RPA predicts that KPdF₃ (space group #221) has an exchange interaction between nearest neighbours at the RPA level (positive favours antiparallel spins) of 50.34 meV.